Computed values

r²SCAN predicts that the (311) magnesium aluminum oxide spinel surface (remark: may be polar) has an E_surf of 2.04 J/m². In experiments on MgAl2O4 (spinel, Fd-3m), the mean surface energy is 1.8 J/m² (surface enthalpy, average over faces, derived indirectly, oxide melt solution calorimetry). r²SCAN gives the (105) Ge2 Pd1 Y1 surface (space group Immm) an E_surf of 0.99 J/m². r2SCAN+rVV10 predicts that the (001) Sb2 Y2 Zr1 surface (space group I4/mmm) has an E_surf of 0.76 J/m². r²SCAN gives the (100) O3 Pa1 Tl1 surface (space group Pm-3m) (differently terminated) (remark: may be polar) an E_surf of 1.34 J/m². r²SCAN gives the (001) N2 Nd4 Se3 surface (space group C2/m) an E_surf of 0.76 J/m². r2SCAN+rVV10 predicts that the (0001) Cd2 I3 surface (space group P-3m1) has an E_surf of 0.10 J/m². r²SCAN gives the (101) Mg1 Ni2 Y2 surface (space group P4/mbm) (NSP calculation) an E_surf of 1.34 J/m². r²SCAN gives the (10-12) ordered Hf0.5Zr0.5O surface (space group P-6) an E_surf of 1.66 J/m². GGA-PBE gives the (111) Cr1 Ir3 surface (space group Pm-3m) an E_surf of 2.51 J/m². r²SCAN predicts that the (10-11) surface of Mo6SbS8 (space group R-3) has an E_surf of 0.44 J/m². r2SCAN+rVV10 predicts that the (0001) surface of Hf9Pb4C6 (space group R-3m) has an E_surf of 0.42 J/m². GGA-PBE predicts that the (11-20) β-thorium disilicide surface has an E_surf of 0.94 J/m². r2SCAN+rVV10 predicts that the (001) B4 Ba1 N4 Te1 surface (space group P2_1/m) has an E_surf of 0.19 J/m². GGA-PBE predicts that the (221) L12 NbRu3 surface (space group Pm-3m) has an E_surf of 2.51 J/m². r²SCAN predicts that the (0001) Al1 Ni2 Zr1 surface (space group P6_3/mmc) (NSP calculation) has an E_surf of 1.91 J/m². r²SCAN gives the (111) ordered Sr0.5Ca0.5Pd surface (space group Fm-3m) an E_surf of 0.79 J/m².